Calculated properties

transition-state theory with Eckart tunneling on ωB97M-V//ωB97X-D3(BJ) predicts that the protolytic elimination of HCl from Rh(OH)2Cl + H2O to form Rh(OH)3 in the gas phase (remark: this method missed its lab check on rates) has a log10 of the rate constant in cm³ molecule⁻¹ s⁻¹ (100 °C, high-pressure limit) of -21.0, a log10 of the rate constant in cm³ molecule⁻¹ s⁻¹ (200 °C, high-pressure limit) of -19.3, a log10 of the rate constant in cm³ molecule⁻¹ s⁻¹ (300 °C, high-pressure limit) of -18.2 and a log10 of the rate constant in cm³ molecule⁻¹ s⁻¹ (400 °C, high-pressure limit) of -17.4. transition-state theory with Eckart tunneling on ωB97M-V//ωB97X-D3(BJ) predicts that the gas-phase protolysis Co(CH2CHCH2)(CO)3 + (CH3)3CNH2 → Co((CH3)3CNH)(CO)3 + CH3CHCH2 (remark: this method missed its lab check on rates; needs a change of spin, so may be far slower) has a log10 of the rate constant in cm³ molecule⁻¹ s⁻¹ (100 °C, triplet path, high-pressure limit) of -31.6, a log10 of the rate constant in cm³ molecule⁻¹ s⁻¹ (200 °C, triplet path, high-pressure limit) of -28.0, a log10 of the rate constant in cm³ molecule⁻¹ s⁻¹ (300 °C, triplet path, high-pressure limit) of -25.6 and a log10 of the rate constant in cm³ molecule⁻¹ s⁻¹ (400 °C, triplet path, high-pressure limit) of -23.8. transition-state theory with Eckart tunneling on CCSD(T)//ωB97X-D3(BJ) gives the insertion SiH(CH3)3(g) + GeH2(g) → CH3GeH2SiH(CH3)CH3(g) (remark: the same calculation in ωB97M-V missed its lab check on rates; may be far slower at low pressure; its basis overbinds saddles with such heavy atoms, so the barrier is probably too low) a log10 of the rate constant in cm³ molecule⁻¹ s⁻¹ (100 °C, high-pressure limit) of -23.6, a log10 of the rate constant in cm³ molecule⁻¹ s⁻¹ (200 °C, high-pressure limit) of -21.5, a log10 of the rate constant in cm³ molecule⁻¹ s⁻¹ (300 °C, high-pressure limit) of -20.2 and a log10 of the rate constant in cm³ molecule⁻¹ s⁻¹ (400 °C, high-pressure limit) of -19.2. transition-state theory with Eckart tunneling on PBE0-D3(BJ)//ωB97X-D3(BJ) predicts that the gas-phase abstraction Ta(CH3O)5 + H → Ta(CH3O)4(HCHO) + H2 (remark: not checked against measurements) has a log10 of the rate constant in cm³ molecule⁻¹ s⁻¹ (100 °C, high-pressure limit) of -12.2, a log10 of the rate constant in cm³ molecule⁻¹ s⁻¹ (200 °C, high-pressure limit) of -12.0, a log10 of the rate constant in cm³ molecule⁻¹ s⁻¹ (300 °C, high-pressure limit) of -11.8 and a log10 of the rate constant in cm³ molecule⁻¹ s⁻¹ (400 °C, high-pressure limit) of -11.6. transition-state theory with Eckart tunneling on ωB97M-V//ωB97X-D3(BJ) gives SnCl2 + SiCl3 → SnCl + SiCl4 (abstraction, gas phase) (remark: overstated, as the saddle lies below the reactants) a log10 of the rate constant in cm³ molecule⁻¹ s⁻¹ (100 °C, high-pressure limit) of -11.6, a log10 of the rate constant in cm³ molecule⁻¹ s⁻¹ (200 °C, high-pressure limit) of -12.3, a log10 of the rate constant in cm³ molecule⁻¹ s⁻¹ (300 °C, high-pressure limit) of -12.8 and a log10 of the rate constant in cm³ molecule⁻¹ s⁻¹ (400 °C, high-pressure limit) of -13.2. transition-state theory with Eckart tunneling on r²SCAN-D4//ωB97X-D3(BJ) gives the homogeneous gas reaction in which SiHBr3 and AlH3 swap ligands to yield SiH2Br2 and AlH2Br (remark: not checked against measurements; overstated, as the saddle lies below the reactants) a log10 of the rate constant in cm³ molecule⁻¹ s⁻¹ (100 °C, high-pressure limit) of -13.2, a log10 of the rate constant in cm³ molecule⁻¹ s⁻¹ (200 °C, high-pressure limit) of -13.3, a log10 of the rate constant in cm³ molecule⁻¹ s⁻¹ (300 °C, high-pressure limit) of -13.3 and a log10 of the rate constant in cm³ molecule⁻¹ s⁻¹ (400 °C, high-pressure limit) of -13.3. transition-state theory with Eckart tunneling on PW6B95-D3(BJ)//ωB97X-D3(BJ) gives the gas-phase protolysis MoCl4 + CH3SH → Mo(CH3S)Cl3 + HCl (remark: the same calculation in ωB97M-V missed its lab check on rates) a log10 of the rate constant in cm³ molecule⁻¹ s⁻¹ (100 °C, high-pressure limit) of -17.2, a log10 of the rate constant in cm³ molecule⁻¹ s⁻¹ (200 °C, high-pressure limit) of -16.5, a log10 of the rate constant in cm³ molecule⁻¹ s⁻¹ (300 °C, high-pressure limit) of -16.0 and a log10 of the rate constant in cm³ molecule⁻¹ s⁻¹ (400 °C, high-pressure limit) of -15.6. transition-state theory with Eckart tunneling on PBE0-D3(BJ)//ωB97X-D3(BJ) gives the gas-phase protolysis Ti(N(CH3)2)3Cp + HI → Ti(N(CH3)2)2CpI + HN(CH3)2 (remark: the same calculation in ωB97M-V missed its lab check on rates; in ωB97M-V at 300 °C it's limited by collisions, so only an upper bound; overstated, as the saddle lies below the reactants) a log10 of the rate constant in cm³ molecule⁻¹ s⁻¹ (100 °C, high-pressure limit) of -9.6, a log10 of the rate constant in cm³ molecule⁻¹ s⁻¹ (200 °C, high-pressure limit) of -9.6, a log10 of the rate constant in cm³ molecule⁻¹ s⁻¹ (300 °C, high-pressure limit) of -9.5 and a log10 of the rate constant in cm³ molecule⁻¹ s⁻¹ (400 °C, high-pressure limit) of -9.5. transition-state theory with Eckart tunneling on r²SCAN-D4//ωB97X-D3(BJ) predicts that gas-phase ligand exchange between MoCl5 and Al(N(CH3)2)3 to form Mo(N(CH3)2)Cl4 and Al(N(CH3)2)2Cl (remark: not checked against measurements; in ωB97M-V at 300 °C it's limited by collisions, so only an upper bound; overstated, as the saddle lies below the reactants) has a log10 of the rate constant in cm³ molecule⁻¹ s⁻¹ (100 °C, high-pressure limit) of -9.7, a log10 of the rate constant in cm³ molecule⁻¹ s⁻¹ (200 °C, high-pressure limit) of -9.6, a log10 of the rate constant in cm³ molecule⁻¹ s⁻¹ (300 °C, high-pressure limit) of -9.6 and a log10 of the rate constant in cm³ molecule⁻¹ s⁻¹ (400 °C, high-pressure limit) of -9.5. transition-state theory with Eckart tunneling on r²SCAN-D4//ωB97X-D3(BJ) gives SiH(CH3)3 + CF3 → Si(CH3)3 + CHF3 (abstraction, gas phase) a log10 of the rate constant in cm³ molecule⁻¹ s⁻¹ (100 °C, high-pressure limit) of -14.2, a log10 of the rate constant in cm³ molecule⁻¹ s⁻¹ (200 °C, high-pressure limit) of -14.0, a log10 of the rate constant in cm³ molecule⁻¹ s⁻¹ (300 °C, high-pressure limit) of -13.9 and a log10 of the rate constant in cm³ molecule⁻¹ s⁻¹ (400 °C, high-pressure limit) of -13.8. transition-state theory with Eckart tunneling on r²SCAN-D4//ωB97X-D3(BJ) gives the Ta(N(CH3)2)4(SiHCl2) + HN(CH3)2 product channel of the gas-phase Ta(N(CH3)2)5 + SiH2Cl2 reaction (remark: not checked against measurements) a log10 of the rate constant in cm³ molecule⁻¹ s⁻¹ (100 °C, high-pressure limit) of -29.6, a log10 of the rate constant in cm³ molecule⁻¹ s⁻¹ (200 °C, high-pressure limit) of -26.8, a log10 of the rate constant in cm³ molecule⁻¹ s⁻¹ (300 °C, high-pressure limit) of -25.0 and a log10 of the rate constant in cm³ molecule⁻¹ s⁻¹ (400 °C, high-pressure limit) of -23.6. transition-state theory with Eckart tunneling on r²SCAN-D4//ωB97X-D3(BJ) gives gas-phase ligand exchange between SiH(CH3)2(N(CH3)2) and AlH3 to give SiH2(CH3)(N(CH3)2) and AlH2(CH3) (remark: not checked against measurements) a log10 of the rate constant in cm³ molecule⁻¹ s⁻¹ (100 °C, high-pressure limit) of -20.5, a log10 of the rate constant in cm³ molecule⁻¹ s⁻¹ (200 °C, high-pressure limit) of -19.3, a log10 of the rate constant in cm³ molecule⁻¹ s⁻¹ (300 °C, high-pressure limit) of -18.4 and a log10 of the rate constant in cm³ molecule⁻¹ s⁻¹ (400 °C, high-pressure limit) of -17.8. transition-state theory with Eckart tunneling on ωB97M-V//ωB97X-D3(BJ) gives the gas-phase protolysis Pt(CH3)2(cod) + H2O2 → Pt(CH3)(OOH)(cod) + CH4 (cod: 1,5-cyclooctadiene) (remark: this method missed its lab check on rates) a log10 of the rate constant in cm³ molecule⁻¹ s⁻¹ (100 °C, high-pressure limit) of -29.7, a log10 of the rate constant in cm³ molecule⁻¹ s⁻¹ (200 °C, high-pressure limit) of -26.6, a log10 of the rate constant in cm³ molecule⁻¹ s⁻¹ (300 °C, high-pressure limit) of -24.5 and a log10 of the rate constant in cm³ molecule⁻¹ s⁻¹ (400 °C, high-pressure limit) of -23.0. transition-state theory with Eckart tunneling on r²SCAN-D4//ωB97X-D3(BJ) predicts that the gas-phase protolysis TaH(NH2)2Cp2 + NH3 → Ta(NH2)3Cp2 + H2 (remark: the same calculation in ωB97M-V missed its lab check on rates) has a log10 of the rate constant in cm³ molecule⁻¹ s⁻¹ (100 °C, high-pressure limit) of -23.9, a log10 of the rate constant in cm³ molecule⁻¹ s⁻¹ (200 °C, high-pressure limit) of -21.8, a log10 of the rate constant in cm³ molecule⁻¹ s⁻¹ (300 °C, high-pressure limit) of -20.3 and a log10 of the rate constant in cm³ molecule⁻¹ s⁻¹ (400 °C, high-pressure limit) of -19.2. transition-state theory with Eckart tunneling on CCSD(T)//ωB97X-D3(BJ) predicts that the reaction WOF4 + (CH3)2NNH2 → WO(CH3N(CH3)NH)F3 + HF in the gas phase (remark: the same calculation in ωB97M-V missed its lab check on rates; overstated, as the saddle lies below the reactants; its basis overbinds saddles with such heavy atoms, so the barrier is probably too low) has a log10 of the rate constant in cm³ molecule⁻¹ s⁻¹ (100 °C, high-pressure limit) of -12.5, a log10 of the rate constant in cm³ molecule⁻¹ s⁻¹ (200 °C, high-pressure limit) of -13.1, a log10 of the rate constant in cm³ molecule⁻¹ s⁻¹ (300 °C, high-pressure limit) of -13.5 and a log10 of the rate constant in cm³ molecule⁻¹ s⁻¹ (400 °C, high-pressure limit) of -13.7. transition-state theory with Eckart tunneling on PW6B95-D3(BJ)//ωB97X-D3(BJ) predicts that HfF4 + SiCl3 → HfF3 + SiCl3F (abstraction, gas phase) (remark: not checked against measurements; part of the path wasn't followed, so the barrier may be higher; strong spin-orbit coupling is left out) has a log10 of the rate constant in cm³ molecule⁻¹ s⁻¹ (100 °C, high-pressure limit) of -16.8, a log10 of the rate constant in cm³ molecule⁻¹ s⁻¹ (200 °C, high-pressure limit) of -16.3, a log10 of the rate constant in cm³ molecule⁻¹ s⁻¹ (300 °C, high-pressure limit) of -16.0 and a log10 of the rate constant in cm³ molecule⁻¹ s⁻¹ (400 °C, high-pressure limit) of -15.8. transition-state theory with Eckart tunneling on r²SCAN-D4//ωB97X-D3(BJ) predicts that the bimolecular oxidative-addition reaction between IrH(CO)3(g) and CH4(g) producing IrH2(CH3)(CO)3(g) (remark: the same calculation in ωB97M-V missed its lab check on rates; may be far slower at low pressure) has a log10 of the rate constant in cm³ molecule⁻¹ s⁻¹ (100 °C, high-pressure limit) of -25.4, a log10 of the rate constant in cm³ molecule⁻¹ s⁻¹ (200 °C, high-pressure limit) of -22.7, a log10 of the rate constant in cm³ molecule⁻¹ s⁻¹ (300 °C, high-pressure limit) of -21.0 and a log10 of the rate constant in cm³ molecule⁻¹ s⁻¹ (400 °C, high-pressure limit) of -19.7. transition-state theory with Eckart tunneling on ωB97M-V//ωB97X-D3(BJ) predicts that the protolytic elimination of CH3OH from Si(OCH3)2(OH)2 + H2O to form Si(OCH3)(OH)3 in the gas phase (remark: this method missed its lab check on rates) has a log10 of the rate constant in cm³ molecule⁻¹ s⁻¹ (100 °C, high-pressure limit) of -26.0, a log10 of the rate constant in cm³ molecule⁻¹ s⁻¹ (200 °C, high-pressure limit) of -23.6, a log10 of the rate constant in cm³ molecule⁻¹ s⁻¹ (300 °C, high-pressure limit) of -22.1 and a log10 of the rate constant in cm³ molecule⁻¹ s⁻¹ (400 °C, high-pressure limit) of -21.0. transition-state theory with Eckart tunneling on r²SCAN-D4//ωB97X-D3(BJ) gives the gas-phase abstraction ScCp2Cl + SiH3 → ScCp2 + SiH3Cl (remark: not checked against measurements; overstated, as the saddle lies below the reactants) a log10 of the rate constant in cm³ molecule⁻¹ s⁻¹ (100 °C, high-pressure limit) of -15.6, a log10 of the rate constant in cm³ molecule⁻¹ s⁻¹ (200 °C, high-pressure limit) of -14.3, a log10 of the rate constant in cm³ molecule⁻¹ s⁻¹ (300 °C, high-pressure limit) of -13.5 and a log10 of the rate constant in cm³ molecule⁻¹ s⁻¹ (400 °C, high-pressure limit) of -13.2. transition-state theory with Eckart tunneling on r²SCAN-D4//ωB97X-D3(BJ) gives the gas-phase reaction Hf(N(CH3)2)3Cp + cyclo[NHSiH2NHSiH2] → Hf(NHSiH2NHSiH2(cyclo[CHCHCHCHCH]))(N(CH3)2)3 (second reactant: a molecular model of a silazane ring of two Si; surface modeled: silicon nitride) (remark: not checked against measurements; another of the model's groups binds in the highest saddle, which may lie too low; a structure keeps a stray imaginary mode; part of the path wasn't followed, so the barrier may be higher) a log10 of the rate constant in cm³ molecule⁻¹ s⁻¹ (100 °C, high-pressure limit) of -24.7, a log10 of the rate constant in cm³ molecule⁻¹ s⁻¹ (200 °C, high-pressure limit) of -23.0, a log10 of the rate constant in cm³ molecule⁻¹ s⁻¹ (300 °C, high-pressure limit) of -21.8 and a log10 of the rate constant in cm³ molecule⁻¹ s⁻¹ (400 °C, high-pressure limit) of -21.0. transition-state theory with Eckart tunneling on r²SCAN-D4//ωB97X-D3(BJ) gives the homogeneous gas reaction in which Sn(CH3)4 and SiCl(CH3)3 swap ligands to yield Sn(CH3)3Cl and Si(CH3)4 (remark: not checked against measurements) a log10 of the rate constant in cm³ molecule⁻¹ s⁻¹ (100 °C, high-pressure limit) of -42.6, a log10 of the rate constant in cm³ molecule⁻¹ s⁻¹ (200 °C, high-pressure limit) of -36.7, a log10 of the rate constant in cm³ molecule⁻¹ s⁻¹ (300 °C, high-pressure limit) of -32.9 and a log10 of the rate constant in cm³ molecule⁻¹ s⁻¹ (400 °C, high-pressure limit) of -30.2. transition-state theory with Eckart tunneling on PW6B95-D3(BJ)//ωB97X-D3(BJ) predicts that the gas-phase protolysis Ru(MeCp)2 + N2H4 → Ru(NH2NH)(MeCp) + MeCpH (MeCpH: 1-methylcyclopentadiene) (remark: the same calculation in ωB97M-V missed its lab check on rates; part of the path wasn't followed, so the barrier may be higher) has a log10 of the rate constant in cm³ molecule⁻¹ s⁻¹ (100 °C, high-pressure limit) of -43.3, a log10 of the rate constant in cm³ molecule⁻¹ s⁻¹ (200 °C, high-pressure limit) of -37.3, a log10 of the rate constant in cm³ molecule⁻¹ s⁻¹ (300 °C, high-pressure limit) of -33.3 and a log10 of the rate constant in cm³ molecule⁻¹ s⁻¹ (400 °C, high-pressure limit) of -30.4. transition-state theory with Eckart tunneling on PBE0-D3(BJ)//ωB97X-D3(BJ) gives the homogeneous gas reaction in which GaF3 and SiH2I2 swap ligands to yield GaF2I and SiH2FI (remark: not checked against measurements; overstated, as the saddle lies below the reactants) a log10 of the rate constant in cm³ molecule⁻¹ s⁻¹ (100 °C, high-pressure limit) of -9.7, a log10 of the rate constant in cm³ molecule⁻¹ s⁻¹ (200 °C, high-pressure limit) of -10.2, a log10 of the rate constant in cm³ molecule⁻¹ s⁻¹ (300 °C, high-pressure limit) of -10.9 and a log10 of the rate constant in cm³ molecule⁻¹ s⁻¹ (400 °C, high-pressure limit) of -11.4. transition-state theory with Eckart tunneling on PBE0-D3(BJ)//ωB97X-D3(BJ) gives the homogeneous gas reaction in which IrCl(CO)3 and Al(C2H5)3 swap ligands to yield Ir(C2H5)(CO)3 and Al(C2H5)2Cl (remark: not checked against measurements; overstated, as the saddle lies below the reactants) a log10 of the rate constant in cm³ molecule⁻¹ s⁻¹ (100 °C, high-pressure limit) of -10.8, a log10 of the rate constant in cm³ molecule⁻¹ s⁻¹ (200 °C, high-pressure limit) of -12.1, a log10 of the rate constant in cm³ molecule⁻¹ s⁻¹ (300 °C, high-pressure limit) of -12.8 and a log10 of the rate constant in cm³ molecule⁻¹ s⁻¹ (400 °C, high-pressure limit) of -13.4.